Simulation summary

compound	space group	method	density of states within about 0.4 eV of the Fermi level [states/eV per atom]
TaSi4C5	P3m1, trigonal	HSE03	0.164